DFT results

a (100)-oriented Ag5F4Br surface [I4/m, no. 87] (11.7 Å thick) was studied in r²SCAN, where its surface energy equals 0.36 J m-2.
a (100)-oriented ZrPt7Si2 surface [I4/mmm, no. 139] (7.9 Å thick) was studied in MACE-MPA-0 (machine-learned potential), where its surface energy equals 1.81 J m-2.